Computed values

amorphous InGaZnO4 (cooled at 3 K/ps), O atom (neighbours Zn at 1.92 Å (which has 4 O), Zn at 1.95 Å (5 O), In at 2.33 Å (5 O)), defect-free, quenched sample 2, 1 eV broadening, energy scale calibrated to ZnO's measured peak by r2SCAN with half a core hole (remark: such values missed their lab check; a learned potential made the glass) -> oxygen K-edge photoabsorption onset (defined by σ reaching 0.25 Mb) 530.98 eV, center of mass of the O K-edge XAS spectrum between 528 and 548 eV 538.51 eV, E_peak (O K-edge XAS, peak 1 of 3) 533.8 eV, energy of the 2nd of 3 maxima in the oxygen K-edge X-ray absorption spectrum 539.0 eV, position of the 3rd of 3 oxygen K-edge X-ray absorption peaks 544.3 eV